## Al6GaP3As4 [R3m]
SevenNet-l3i5 (machine-learned potential) results
average volume per atom: 22.3 Å^3/atom

## Ag2GeTe2S [Cmc21], at 3 GPa
rev-vdW-DF2 results
average volume per atom: 26.9 Å^3/atom

## KNaPbHgCl6 [R3]
DFT-PBEsol results
average volume per atom: 28.5 Å^3/atom

## ordered LiGeAs0.25P0.75 [No. 160]
PET-OMat-S (machine-learned potential) results
average volume per atom: 19.1 Å^3/atom

## RbKAuAs [No. 11]
DFT-r2SCAN results
average volume per atom: 31.2 Å^3/atom

## MnFeAl [No. 129]
rMS-RPBEl results
remark: doubtful
average volume per atom: 11.9 Å^3/atom

## HfZr4Cu [No. 123]
DFT-PBEsol results
average volume per atom: 20.3 Å^3/atom

## ScTa2 [Fd-3m]
rMS-RPBEl results
average volume per atom: 20.4 Å^3/atom

## Sc2CoGa [P4/mmm]
DFT-PBEsol results
average volume per atom: 16.5 Å^3/atom

## CuAu-I ordered In0.5Ga0.5As [No. 115], +3% uniaxial strain along [001]
SCAN+rVV10 results
average volume per atom: 25.5 Å^3/atom

## CuPdP [F-43m]
vdW-DF-cx results
average volume per atom: 14.5 Å^3/atom

## LaCoSi3 [Fmm2]
r²SCAN+rVV10 results
average volume per atom: 16.6 Å^3/atom